Relaxed structures from a DFT study of the reaction Sn-O-H* + GaMe3 → Sn-O-GaMe2* + CH4 (next cycle's ligand exchange; following O-H* + SnCl4 → O-SnCl3* + HCl and then O-SnCl3* + H2O → O-SnCl2(OH)* + HCl and then O-SnCl2(OH)* + H2O → O-SnCl(OH)2* + HCl and then O-SnCl(OH)2* + H2O → O-Sn(OH)3* + HCl; the grafted Sn is bonded to one O and one OH of the surface) on α-cristobalite SiO2(101) with 4.9 single silanols per nm²

They can include metastable forms, forms that only their symmetry keeps from distorting, and reference structures, such as a clean host or a free molecule. Many lattices were held, and may come from another functional. Learned potentials proposed many of the starting structures, and made any amorphous part.

A slab (18 H, 67 O, 32 Si and 1 Sn atoms), relaxed in r2SCAN+rVV10 with the first 40 atoms held:
118
Lattice="12.8567 0 0 -2.0524 12.6918 0 0 0 27.5" pbc="T T F"
H 7.08 2.814 6
H 3.353 5.987 6
H -0.375 9.16 6
H 8.755 12.333 6
H 1.73 0.184 6.474
H 10.859 3.357 6.474
H 7.132 6.53 6.474
H 3.405 9.703 6.474
O 5.86 1.102 7.332
O 2.133 4.275 7.332
O 11.262 7.448 7.332
O 7.535 10.621 7.332
Si 6.589 2.542 7.355
Si 2.862 5.715 7.355
Si -0.866 8.888 7.355
Si 8.264 12.061 7.355
Si 2.254 0.294 7.843
O 9.266 0.518 7.774
Si 11.383 3.467 7.843
O 5.539 3.691 7.774
Si 7.656 6.64 7.843
O 1.812 6.864 7.774
Si 3.929 9.813 7.843
O 10.942 10.037 7.774
O 0 2.816 7.898
O 9.129 5.989 7.898
O 5.402 9.162 7.898
O 1.675 12.335 7.898
Si 5.232 0.017 8.345
O 2.383 1.84 8.29
Si 1.505 3.19 8.345
O 11.512 5.013 8.29
Si 10.634 6.363 8.345
O 7.785 8.186 8.29
Si 6.907 9.536 8.345
O 4.058 11.358 8.29
O 7.806 2.577 8.414
O 4.078 5.75 8.414
O 0.351 8.923 8.414
O 9.48 12.096 8.414
Si 10.78 11.238 8.849
Si 9.108 1.72 8.851
O 10.408 2.677 8.867
Si 5.377 4.893 8.854
O 6.681 5.848 8.866
Si 1.648 8.064 8.85
O 2.954 9.019 8.868
O -0.773 12.193 8.866
O 5.248 0.659 9.83
O 1.543 3.839 9.819
O 10.644 7.006 9.825
O 6.933 10.156 9.837
O 1.428 7.478 10.338
O 10.578 10.654 10.338
O 8.94 1.133 10.351
O 5.185 4.317 10.351
O 0.109 2.155 11.223
O 1.8 11.654 11.249
Si 4.589 0.401 11.278
Si 0.883 3.579 11.262
O 9.225 5.344 11.27
Si 10.004 6.765 11.285
O 5.506 8.476 11.277
Si 6.31 9.876 11.295
O -0.146 4.774 11.603
O 8.99 7.968 11.646
O 5.28 11.086 11.648
O 3.579 1.591 11.665
Si 9.46 1.358 11.87
Si 5.687 4.509 11.881
Si 1.947 7.654 11.86
Si -1.745 10.856 11.853
O 3.414 7.009 12.031
O -0.281 10.2 12.026
O 10.923 0.736 12.127
O 7.158 3.875 12.085
O 9.551 2.918 12.25
O -1.595 12.422 12.22
O 5.808 6.067 12.286
O 2.101 9.216 12.255
O 5.789 0.421 12.382
Si 12.479 1.103 12.363
O 2.042 3.597 12.387
Si 8.69 4.284 12.379
O 11.187 6.778 12.386
Si 4.937 7.423 12.385
O 7.462 9.922 12.424
Si 1.25 10.59 12.354
Si 5.078 12.287 12.69
O 8.404 0.563 12.825
Si 3.357 2.747 12.794
O 4.655 3.714 12.84
Si -0.367 5.897 12.754
O 0.916 6.882 12.84
Si 8.816 9.099 12.803
O 10.069 10.116 12.835
O -0.141 1.77 13.83
O 1.424 11.249 13.808
O 8.819 4.913 13.868
O 5.15 8.05 13.856
H 0.768 1.73 14.168
O 3.003 2.116 14.238
H 9.71 5.085 14.199
O -0.713 5.183 14.173
O 4.74 11.632 14.193
H -0.365 4.296 14.321
O 8.706 8.462 14.282
H 8.042 7.78 14.424
H 4.467 8.54 14.357
H 5.259 10.858 14.462
H 3.686 1.599 14.72
H 5.774 0.96 15.241
Sn 2.655 11.363 15.31
O 4.913 0.632 15.525
O 3.643 9.642 15.464
H 3.309 9.18 16.244
O 1.648 11.031 16.958
H 1.347 11.848 17.371

A slab (2 C, 1 Ga, 23 H, 67 O, 32 Si and 1 Sn atoms), relaxed in r2SCAN+rVV10 with the first 40 atoms held:
126
Lattice="12.8567 0 0 -2.0524 12.6918 0 0 0 27.5" pbc="T T F"
H 7.08 2.814 6
H 3.353 5.987 6
H -0.375 9.16 6
H 8.755 12.333 6
H 1.73 0.184 6.474
H 10.859 3.357 6.474
H 7.132 6.53 6.474
H 3.405 9.703 6.474
O 5.86 1.102 7.332
O 2.133 4.275 7.332
O 11.262 7.448 7.332
O 7.535 10.621 7.332
Si 6.589 2.542 7.355
Si 2.862 5.715 7.355
Si -0.866 8.888 7.355
Si 8.264 12.061 7.355
Si 2.254 0.294 7.843
O 9.266 0.518 7.774
Si 11.383 3.467 7.843
O 5.539 3.691 7.774
Si 7.656 6.64 7.843
O 1.812 6.864 7.774
Si 3.929 9.813 7.843
O 10.942 10.037 7.774
O 0 2.816 7.898
O 9.129 5.989 7.898
O 5.402 9.162 7.898
O 1.675 12.335 7.898
Si 5.232 0.017 8.345
O 2.383 1.84 8.29
Si 1.505 3.19 8.345
O 11.512 5.013 8.29
Si 10.634 6.363 8.345
O 7.785 8.186 8.29
Si 6.907 9.536 8.345
O 4.058 11.358 8.29
O 7.806 2.577 8.414
O 4.078 5.75 8.414
O 0.351 8.923 8.414
O 9.48 12.096 8.414
Si 9.108 1.72 8.85
Si 10.778 11.238 8.848
O 10.409 2.676 8.867
Si 5.377 4.894 8.858
O 6.682 5.846 8.865
Si 1.649 8.064 8.85
O 2.953 9.02 8.867
O -0.773 12.19 8.866
O 5.252 0.649 9.835
O 1.55 3.832 9.822
O 10.638 7 9.83
O 6.947 10.152 9.835
O 8.936 1.13 10.348
O 1.431 7.476 10.336
O 10.551 10.661 10.336
O 5.177 4.342 10.364
O 0.114 2.135 11.209
O 1.778 11.646 11.236
Si 4.585 0.383 11.278
Si 0.885 3.56 11.261
O 9.217 5.339 11.278
Si 10.001 6.757 11.292
O 5.515 8.456 11.259
Si 6.307 9.862 11.281
O -0.154 4.748 11.595
O 5.274 11.076 11.609
O 3.588 1.583 11.666
O 8.992 7.963 11.66
Si 9.447 1.353 11.869
Si 5.671 4.527 11.899
Si 1.939 7.65 11.863
Si 11.088 10.852 11.85
O 3.41 7.023 12.047
O -0.309 10.185 11.998
O 10.913 0.737 12.125
O 7.141 3.886 12.089
O -1.607 12.414 12.233
O 9.53 2.911 12.254
O 5.786 6.077 12.337
O 2.072 9.214 12.259
Si 1.215 10.585 12.338
O 5.775 0.374 12.397
Si 12.47 1.099 12.357
O 2.034 3.569 12.397
Si 8.675 4.282 12.386
O 11.184 6.755 12.393
Si 4.929 7.45 12.405
O 7.449 9.918 12.421
Si -0.37 5.869 12.749
Si 5.08 12.256 12.675
O 8.393 0.546 12.816
Si 3.359 2.731 12.8
O 4.64 3.717 12.848
O 0.911 6.855 12.823
Si 8.801 9.098 12.81
O 10.055 10.113 12.842
O -0.154 1.784 13.819
O 5.132 8.162 13.835
O 1.363 11.251 13.796
O 8.804 4.901 13.877
H 0.753 1.742 14.162
O 3.013 2.084 14.24
O -0.693 5.138 14.166
H 9.691 5.104 14.203
O 4.785 11.538 14.163
H -0.413 4.219 14.26
O 8.679 8.476 14.295
H 5.251 10.702 14.338
H 4.424 8.562 14.415
H 7.926 7.904 14.473
H 3.672 1.525 14.702
H 0.487 8.296 15.113
Sn 2.729 11.204 15.195
H 5.758 0.805 15.539
O 3.533 9.462 15.474
O 4.864 0.447 15.563
H 1.1 6.751 15.697
C 0.837 7.765 16.003
H 0.003 7.691 16.706
Ga 2.341 8.704 16.817
O 1.639 10.671 16.85
H 0.69 10.838 16.83
H 3.971 7.557 18.398
C 3.341 8.447 18.467
H 3.986 9.307 18.66
H 2.668 8.319 19.318

A slab (2 C, 1 Ga, 23 H, 67 O, 32 Si and 1 Sn atoms), relaxed in r2SCAN+rVV10 with the first 40 atoms held:
126
Lattice="12.8567 0 0 -2.0524 12.6918 0 0 0 27.5" pbc="T T F"
H 7.08 2.814 6
H 3.353 5.987 6
H -0.375 9.16 6
H 8.755 12.333 6
H 1.73 0.184 6.474
H 10.859 3.357 6.474
H 7.132 6.53 6.474
H 3.405 9.703 6.474
O 5.86 1.102 7.332
O 2.133 4.275 7.332
O 11.262 7.448 7.332
O 7.535 10.621 7.332
Si 6.589 2.542 7.355
Si 2.862 5.715 7.355
Si -0.866 8.888 7.355
Si 8.264 12.061 7.355
Si 2.254 0.294 7.843
O 9.266 0.518 7.774
Si 11.383 3.467 7.843
O 5.539 3.691 7.774
Si 7.656 6.64 7.843
O 1.812 6.864 7.774
Si 3.929 9.813 7.843
O 10.942 10.037 7.774
O 0 2.816 7.898
O 9.129 5.989 7.898
O 5.402 9.162 7.898
O 1.675 12.335 7.898
Si 5.232 0.017 8.345
O 2.383 1.84 8.29
Si 1.505 3.19 8.345
O 11.512 5.013 8.29
Si 10.634 6.363 8.345
O 7.785 8.186 8.29
Si 6.907 9.536 8.345
O 4.058 11.358 8.29
O 7.806 2.577 8.414
O 4.078 5.75 8.414
O 0.351 8.923 8.414
O 9.48 12.096 8.414
Si 9.109 1.721 8.848
Si 1.65 8.064 8.85
Si 10.779 11.238 8.849
O 10.409 2.677 8.866
Si 5.377 4.892 8.856
O 6.68 5.847 8.864
O 2.953 9.021 8.867
O -0.772 12.191 8.866
O 5.249 0.656 9.831
O 1.546 3.837 9.82
O 10.642 7.007 9.825
O 6.926 10.149 9.839
O 8.945 1.13 10.346
O 1.439 7.474 10.336
O 10.561 10.659 10.338
O 5.181 4.32 10.354
O 0.125 2.143 11.219
O 1.795 11.655 11.25
Si 4.588 0.4 11.278
Si 0.889 3.572 11.264
O 9.201 5.36 11.266
Si 9.994 6.772 11.283
O 5.487 8.493 11.309
Si 6.3 9.887 11.299
O -0.15 4.759 11.604
O 8.99 7.984 11.643
O 5.286 11.113 11.639
O 3.578 1.592 11.661
Si 9.466 1.374 11.862
Si 5.683 4.515 11.886
Si 1.949 7.65 11.862
Si -1.755 10.853 11.851
O -0.292 10.191 12.002
O 10.924 0.745 12.125
O 7.152 3.874 12.084
O 3.414 7.012 12.057
O 9.561 2.937 12.224
O -1.597 12.416 12.229
O 5.805 6.072 12.289
O 2.092 9.215 12.253
Si 1.234 10.585 12.341
O 5.781 0.419 12.391
Si 12.482 1.102 12.362
O 2.044 3.592 12.395
Si 8.683 4.29 12.374
O 11.176 6.768 12.385
Si 4.935 7.43 12.421
O 7.459 9.939 12.422
Si -0.376 5.887 12.748
Si 5.087 12.309 12.688
O 8.404 0.595 12.82
Si 3.361 2.741 12.797
O 4.651 3.717 12.845
O 0.903 6.876 12.822
Si 8.805 9.107 12.804
O 10.069 10.113 12.844
O -0.141 1.775 13.828
O 1.387 11.231 13.808
O 8.817 4.904 13.867
O 5.161 8.031 13.895
H 0.769 1.745 14.164
O 3.005 2.096 14.236
H 9.705 5.097 14.193
O -0.718 5.179 14.171
O 4.778 11.649 14.193
H -0.377 4.289 14.318
O 8.681 8.469 14.281
H 4.522 8.573 14.43
H 7.927 7.895 14.452
H 5.27 10.853 14.457
H 3.646 1.529 14.712
Sn 2.735 11.207 15.222
H 0.855 7.865 15.313
O 3.731 9.571 15.522
O 4.788 0.441 15.643
H 5.675 0.818 15.646
H 2.021 6.587 15.634
C 1.458 7.402 16.098
H 0.67 10.535 16.717
H 0.783 6.963 16.836
O 1.629 10.521 16.809
Ga 2.664 8.703 16.902
H 4.467 8.085 18.592
C 3.623 8.78 18.595
H 4.011 9.786 18.77
H 2.969 8.513 19.428

A slab (2 C, 1 Ga, 23 H, 67 O, 32 Si and 1 Sn atoms), relaxed in r2SCAN+rVV10 with the first 40 atoms held:
126
Lattice="12.8567 0 0 -2.0524 12.6918 0 0 0 27.5" pbc="T T F"
H 7.08 2.814 6
H 3.353 5.987 6
H -0.375 9.16 6
H 8.755 12.333 6
H 1.73 0.184 6.474
H 10.859 3.357 6.474
H 7.132 6.53 6.474
H 3.405 9.703 6.474
O 5.86 1.102 7.332
O 2.133 4.275 7.332
O 11.262 7.448 7.332
O 7.535 10.621 7.332
Si 6.589 2.542 7.355
Si 2.862 5.715 7.355
Si -0.866 8.888 7.355
Si 8.264 12.061 7.355
Si 2.254 0.294 7.843
O 9.266 0.518 7.774
Si 11.383 3.467 7.843
O 5.539 3.691 7.774
Si 7.656 6.64 7.843
O 1.812 6.864 7.774
Si 3.929 9.813 7.843
O 10.942 10.037 7.774
O 0 2.816 7.898
O 9.129 5.989 7.898
O 5.402 9.162 7.898
O 1.675 12.335 7.898
Si 5.232 0.017 8.345
O 2.383 1.84 8.29
Si 1.505 3.19 8.345
O 11.512 5.013 8.29
Si 10.634 6.363 8.345
O 7.785 8.186 8.29
Si 6.907 9.536 8.345
O 4.058 11.358 8.29
O 7.806 2.577 8.414
O 4.078 5.75 8.414
O 0.351 8.923 8.414
O 9.48 12.096 8.414
Si 9.11 1.721 8.848
Si 1.651 8.064 8.85
Si 10.778 11.237 8.849
O 10.409 2.678 8.866
Si 5.376 4.891 8.855
O 6.68 5.847 8.865
O 2.952 9.024 8.867
O -0.773 12.191 8.867
O 5.249 0.663 9.827
O 1.54 3.836 9.823
O 10.64 7.01 9.824
O 6.916 10.165 9.832
O 8.953 1.128 10.345
O 5.178 4.305 10.346
O 1.462 7.469 10.338
O 10.562 10.651 10.336
O 0.126 2.161 11.247
Si 4.588 0.417 11.274
Si 0.895 3.587 11.278
O 9.207 5.373 11.281
Si 9.996 6.785 11.287
O 5.491 8.513 11.312
Si 6.296 9.912 11.296
O 1.787 11.676 11.251
O -0.129 4.785 11.625
O 8.993 7.999 11.643
O 5.279 11.132 11.65
O 3.578 1.61 11.654
Si -1.75 10.849 11.847
Si 9.478 1.379 11.858
Si 5.696 4.505 11.87
Si 1.974 7.663 11.862
O -0.285 10.187 11.998
O 10.932 0.743 12.129
O 7.163 3.859 12.059
O 3.436 7.026 12.087
O 9.58 2.944 12.207
O 5.83 6.067 12.245
O 2.119 9.234 12.227
O -1.588 12.414 12.21
Si 1.24 10.589 12.33
O 5.78 0.445 12.384
Si 12.49 1.098 12.373
O 2.057 3.609 12.403
Si 8.688 4.286 12.371
O 11.184 6.791 12.383
Si 4.972 7.426 12.415
O 7.468 9.974 12.404
Si 5.085 12.338 12.692
O 8.409 0.613 12.819
Si 3.373 2.752 12.798
O 4.665 3.724 12.846
Si -0.362 5.925 12.756
O 0.917 6.916 12.831
Si 8.798 9.126 12.8
O 10.079 10.111 12.849
O 1.397 11.211 13.808
O -0.129 1.732 13.852
O 8.792 4.875 13.875
O 5.251 7.986 13.899
H 0.787 1.723 14.171
O 3.017 2.101 14.236
H 9.668 5.105 14.211
O -0.706 5.251 14.194
O 4.77 11.704 14.203
O 8.62 8.491 14.274
H -0.258 4.432 14.429
H 7.783 8.043 14.446
H 4.652 8.589 14.417
H 5.273 10.926 14.498
H 3.633 1.506 14.706
Sn 2.744 11.132 15.217
H 2.706 6.649 15.264
O 3.895 9.591 15.486
O 4.706 0.338 15.732
H 1.108 7.264 15.675
H 5.576 0.724 15.882
C 2.093 7.03 16.086
H 0.712 10.115 16.554
O 1.656 10.23 16.71
H 1.976 6.23 16.82
Ga 2.953 8.598 16.868
H 4.805 8.383 18.596
C 3.85 8.914 18.569
H 4.049 9.98 18.704
H 3.247 8.567 19.411

A slab (2 C, 1 Ga, 23 H, 67 O, 32 Si and 1 Sn atoms), relaxed in r2SCAN+rVV10 with the first 40 atoms held:
126
Lattice="12.8567 0 0 -2.0524 12.6918 0 0 0 27.5" pbc="T T F"
H 7.08 2.814 6
H 3.353 5.987 6
H -0.375 9.16 6
H 8.755 12.333 6
H 1.73 0.184 6.474
H 10.859 3.357 6.474
H 7.132 6.53 6.474
H 3.405 9.703 6.474
O 5.86 1.102 7.332
O 2.133 4.275 7.332
O 11.262 7.448 7.332
O 7.535 10.621 7.332
Si 6.589 2.542 7.355
Si 2.862 5.715 7.355
Si -0.866 8.888 7.355
Si 8.264 12.061 7.355
Si 2.254 0.294 7.843
O 9.266 0.518 7.774
Si 11.383 3.467 7.843
O 5.539 3.691 7.774
Si 7.656 6.64 7.843
O 1.812 6.864 7.774
Si 3.929 9.813 7.843
O 10.942 10.037 7.774
O 0 2.816 7.898
O 9.129 5.989 7.898
O 5.402 9.162 7.898
O 1.675 12.335 7.898
Si 5.232 0.017 8.345
O 2.383 1.84 8.29
Si 1.505 3.19 8.345
O 11.512 5.013 8.29
Si 10.634 6.363 8.345
O 7.785 8.186 8.29
Si 6.907 9.536 8.345
O 4.058 11.358 8.29
O 7.806 2.577 8.414
O 4.078 5.75 8.414
O 0.351 8.923 8.414
O 9.48 12.096 8.414
Si 9.109 1.72 8.849
Si 1.651 8.065 8.848
Si 10.779 11.238 8.848
O 10.409 2.677 8.866
Si 5.377 4.893 8.855
O 6.68 5.848 8.866
O 2.954 9.023 8.868
O -0.773 12.191 8.867
O 5.252 0.662 9.828
O 1.538 3.834 9.825
O 10.639 7.01 9.824
O 6.923 10.157 9.836
O 8.95 1.125 10.345
O 1.454 7.47 10.334
O 10.562 10.646 10.332
O 5.182 4.316 10.352
O 1.783 11.677 11.246
Si 4.588 0.416 11.274
O 0.113 2.166 11.251
Si 0.888 3.588 11.278
O 9.201 5.371 11.277
Si 9.991 6.784 11.284
O 5.491 8.508 11.317
Si 6.299 9.904 11.298
O -0.132 4.791 11.622
O 8.988 7.997 11.643
O 5.283 11.128 11.639
O 3.581 1.611 11.652
Si -1.749 10.85 11.842
Si 9.472 1.375 11.86
Si 5.691 4.514 11.88
Si 1.968 7.666 11.856
O -0.286 10.186 11.996
O 10.925 0.738 12.134
O 7.158 3.87 12.078
O 3.427 7.023 12.074
O 9.571 2.94 12.208
O 2.117 9.237 12.223
O -1.589 12.416 12.197
O 5.819 6.074 12.271
Si 1.239 10.592 12.328
O 5.777 0.433 12.388
Si 12.484 1.095 12.373
O 2.05 3.606 12.403
Si 8.688 4.288 12.373
O 11.175 6.789 12.383
Si 4.956 7.432 12.423
O 7.464 9.966 12.414
Si 5.084 12.325 12.688
O 8.402 0.608 12.82
Si 3.367 2.752 12.796
O 4.657 3.728 12.846
Si -0.368 5.929 12.753
O 0.91 6.921 12.824
Si 8.803 9.125 12.802
O 10.078 10.116 12.844
O 1.396 11.219 13.803
O -0.133 1.715 13.856
O 8.816 4.882 13.874
O 5.205 8.011 13.904
H 0.783 1.705 14.174
O 3.016 2.097 14.233
H 9.702 5.079 14.204
O -0.718 5.26 14.192
O 4.772 11.669 14.193
O 8.651 8.493 14.28
H 4.584 8.578 14.435
H -0.219 4.486 14.471
H 7.845 7.995 14.457
H 5.275 10.886 14.472
H 3.647 1.517 14.704
Sn 2.738 11.163 15.218
H 1.226 7.502 15.282
O 3.815 9.577 15.523
O 4.751 0.385 15.685
H 5.634 0.765 15.761
H 2.491 6.399 15.818
C 1.803 7.181 16.151
H 0.667 10.305 16.604
O 1.617 10.372 16.749
H 1.118 6.738 16.878
Ga 2.81 8.663 16.918
C 3.716 8.917 18.623
H 4.609 8.291 18.683
H 4.022 9.959 18.741
H 3.063 8.654 19.459

A slab (2 C, 1 Ga, 23 H, 67 O, 32 Si and 1 Sn atoms), relaxed in r2SCAN+rVV10 with the first 40 atoms held:
126
Lattice="12.8567 0 0 -2.0524 12.6918 0 0 0 27.5" pbc="T T F"
H 7.08 2.814 6
H 3.353 5.987 6
H -0.375 9.16 6
H 8.755 12.333 6
H 1.73 0.184 6.474
H 10.859 3.357 6.474
H 7.132 6.53 6.474
H 3.405 9.703 6.474
O 5.86 1.102 7.332
O 2.133 4.275 7.332
O 11.262 7.448 7.332
O 7.535 10.621 7.332
Si 6.589 2.542 7.355
Si 2.862 5.715 7.355
Si -0.866 8.888 7.355
Si 8.264 12.061 7.355
Si 2.254 0.294 7.843
O 9.266 0.518 7.774
Si 11.383 3.467 7.843
O 5.539 3.691 7.774
Si 7.656 6.64 7.843
O 1.812 6.864 7.774
Si 3.929 9.813 7.843
O 10.942 10.037 7.774
O 0 2.816 7.898
O 9.129 5.989 7.898
O 5.402 9.162 7.898
O 1.675 12.335 7.898
Si 5.232 0.017 8.345
O 2.383 1.84 8.29
Si 1.505 3.19 8.345
O 11.512 5.013 8.29
Si 10.634 6.363 8.345
O 7.785 8.186 8.29
Si 6.907 9.536 8.345
O 4.058 11.358 8.29
O 7.806 2.577 8.414
O 4.078 5.75 8.414
O 0.351 8.923 8.414
O 9.48 12.096 8.414
Si 9.108 1.721 8.849
Si 1.649 8.064 8.85
Si 10.778 11.238 8.848
O 10.409 2.676 8.867
Si 5.377 4.894 8.858
O 6.683 5.846 8.865
O 2.953 9.02 8.867
O -0.772 12.19 8.867
O 5.251 0.648 9.835
O 1.55 3.831 9.822
O 10.638 7 9.83
O 6.949 10.153 9.834
O 8.936 1.131 10.348
O 1.431 7.475 10.336
O 10.551 10.662 10.336
O 5.177 4.344 10.364
O 0.112 2.135 11.211
O 1.773 11.648 11.236
Si 4.584 0.384 11.279
Si 0.883 3.56 11.261
O 9.215 5.339 11.276
Si 9.999 6.757 11.291
O 5.514 8.457 11.256
Si 6.307 9.863 11.28
O -0.155 4.749 11.595
O 5.274 11.077 11.605
O 3.588 1.585 11.667
O 8.99 7.964 11.66
Si 9.446 1.355 11.869
Si 5.67 4.53 11.9
Si 1.938 7.651 11.862
Si 11.086 10.852 11.851
O 3.409 7.024 12.049
O -0.311 10.185 12
O 10.911 0.738 12.128
O 7.139 3.889 12.093
O -1.61 12.414 12.235
O 9.527 2.913 12.255
O 5.785 6.081 12.339
O 2.071 9.216 12.257
Si 1.213 10.586 12.338
O 5.773 0.372 12.397
Si 12.468 1.099 12.359
O 2.032 3.57 12.398
Si 8.674 4.284 12.387
O 11.182 6.755 12.393
Si 4.927 7.453 12.404
O 7.447 9.918 12.422
Si -0.371 5.87 12.749
Si 5.079 12.255 12.673
O 8.39 0.548 12.815
Si 3.358 2.733 12.8
O 4.638 3.721 12.848
O 0.909 6.857 12.823
Si 8.799 9.097 12.811
O 10.053 10.113 12.842
O -0.155 1.784 13.82
O 5.13 8.172 13.832
O 1.363 11.25 13.796
O 8.806 4.905 13.877
H 0.752 1.747 14.16
O 3.013 2.087 14.241
O -0.695 5.139 14.165
H 9.693 5.108 14.201
O 4.786 11.535 14.16
H -0.415 4.22 14.259
O 8.678 8.475 14.295
H 5.254 10.699 14.332
H 4.421 8.565 14.416
H 7.926 7.9 14.473
H 3.671 1.527 14.703
H 0.502 8.273 15.128
Sn 2.73 11.204 15.195
H 5.763 0.805 15.516
O 3.533 9.461 15.476
O 4.87 0.447 15.563
H 1.119 6.735 15.729
C 0.851 7.752 16.024
H 0.015 7.682 16.725
Ga 2.346 8.71 16.829
O 1.636 10.673 16.848
H 0.687 10.839 16.826
H 3.925 7.555 18.462
C 3.355 8.487 18.48
H 4.057 9.313 18.608
H 2.69 8.459 19.347
